crystal  space group  system  functional  result
MgPt4PdSb  P4/mmm  -  v2-sregTM  density of states within about 0.2 eV of the Fermi energy 0.368 states/eV per atom
Ge5SSe3Te  R3m  R3m chemical order, 14% hetero-pairs  SevenNet-l3i5 (machine-learned potential)  energy per atom referenced to the R3m-ordered phase with 29% unlike pairs -0.159 meV per atom
PbBPO5  P3221  -  DFT-HSE06  calculated E_gap 6.10 eV
Nb2Ti3V4  P-3m1  +2% equibiaxial strain in (0001)  AM05  calculated E_gap 0.00 eV
YZn2SbO6  R3  -  DFT-r2SCAN  E_form -2.24 eV per atom
Mg5PbSSe5  R3  -  DFT-PBEsol  mean atomic volume 27.0 Å3/atom
TaIr3  R-3m  -  r2SCAN+D3(BJ)  calculated E_gap 0.00 eV
CoTiAl6  P-6m2  -  DFT-r2SCAN  mean atomic volume 15.6 Å3/atom